| Crystal | Case | Theory | Remark | Final-state energy relative to the neutral passivated site and a hole at the Si0.75Ge0.25 valence-band maximum [eV] |
|---|---|---|---|---|
| near-interface Ge dangling bond with two Si and one Ge back-bonds at SiO2 on strain-relaxed Si0.75Ge0.25(001) | 0.9 Å into the Si0.75Ge0.25 from interface 1, total charge +1, reaction: Ge-H → bare Ge + H in a nearby bond | HISS | one path at one site in one model; the products have a lower arrangement; the same calculation in HSE06 missed its lab check | 2.05 |